uncovered Ta(110) surface, reaction H2O → OH* + H* (dissociative adsorption), 1.23 nm² simulation cell
functional: rev-vdW-DF2//r2SCAN+rVV10
remark: not checked against measurements
adsorption energy before reaction (negative if bound): -0.68 eV
reaction energy (from the separated reactants to the product): -3.01 eV

the gas-phase dissociative electron attachment e⁻ + GeMe3(NSi2H6) → GeMe2(NSi2H6) + CH3⁻
functional: CCSD(T)//ωB97X-D3(BJ)
remark: not checked against measurements
thermochemical threshold energy at 0 K: 3.40 eV